{"compound": "HfSn3Se8", "space_group": "No. 164", "method": "PBE+D3(BJ)", "a [Å]": 7.630, "c-axis lattice parameter [Å]": 6.027, "volumetric mass density [g/cm³]": 6.374, "mean NN distance [Å]": 2.700}
{"compound": "TaOSe", "space_group": "Cmmm", "method": "DFT (LDA)", "cell volume per atom [A^3/atom]": 16}
{"compound": "InGaAl5As7", "space_group": "No. 8", "system": "+2% uniaxial strain along [010], other dimensions held", "method": "DFT-PBE", "mean NN distance [Å]": 2.502, "smallest first-neighbour distance of aluminum [Å]": 2.475, "first-shell Al bond distance (max.) [Å]": 2.523}
{"compound": "KCr3As5O19", "space_group": "No. 8", "method": "PBE+U", "a [Å]": 9.285, "cell parameter along the b axis [Å]": 14.51, "c-axis lattice parameter [Å]": 6.480, "∠(a, c) of the conventional cell [°]": 101.3}
{"compound": "berthierite (FeSb2S4)", "space_group": "No. 62", "system": "-1.2% biaxial strain in the (001) plane", "method": "PBE0", "calculated smallest direct gap [eV]": 2.799}
{"compound": "ThGa2", "space_group": "No. 191", "method": "DFT-PBEsol", "remark": "without LO-TO splitting", "top zone-centre optical mode [cm^-1]": 266}
{"compound": "HfRe2", "space_group": "No. 194", "system": "+1.5% biaxial strain in the (0001) plane", "method": "rev-vdW-DF2", "cell volume per atom [A^3/atom]": 17}
{"compound": "NaLiS2", "space_group": "No. 194", "method": "RPBE", "reciprocal of the direction-averaged inverse hole effective mass [m_0]": 0.859}